| formula | space group | system | method | remark | result |
|---|---|---|---|---|---|
| Y3Sc2GaN6 | P3m1 | +0.8% biaxial strain in the (11-20) plane | MACE-MPA-0 (machine-learned potential) | - | elastic strain energy 1.871 meV/atom; average in-plane stress (tensile positive) 2.834 GPa |
| bismuth triselenide | - | ultrathin sheet | r2SCAN meta-GGA | - | IP 6.22 eV |
| In2As3Al3N8 | Pm, no. 6 | - | PET-OMat-S (machine-learned potential) | - | ΔHf -0.20 eV atom⁻¹ |
| MgSn2ZnO4 | P4mm, no. 99 | - | DFT-LDA | doubtful: it includes the strain energy of another functional's geometry | ΔHf -1.75 eV atom⁻¹ |